{"compound": "amorphous SiO₂ slab bearing 4.1 OH per square nanometer of surface", "system": "band of the bend of OH bonded to Hf and Si (the lower in wavenumber of 2 such; one mode per cell) at the reacting site after the step (O)2HfCl2* + H2O → (O)2HfCl(OH)* + HCl (earlier: HfCl4 binds at O-H and loses Cl as HCl, then the grafted group loses Cl as HCl to another O-H), 1.5 nm² per periodic cell", "method": "PBEsol", "remark": "not checked against measurements; one small patch, and a learned potential made the glass; the product may have lower forms; less sure, as it couples to atoms that were held; rough, from few k-points", "infrared intensity (per cell, summed over both in-plane directions) [km/mol]": 42}